Computed values

InAsS4 in I-4 / r²SCAN+rVV10 / m$_n$* parallel to the (001) plane: 1.0 m_0 / m$_e$*[001]: 0.69 m_0
Ba$_3$Ga$_2$Sn$_7$ in P2/m / r2SCAN / reflectance (λ = 450 nm): 56 % / reflectance (λ = 550 nm): 60 % / reflectance (λ = 633 nm): 60 % / reflectance (λ = 650 nm): 60 %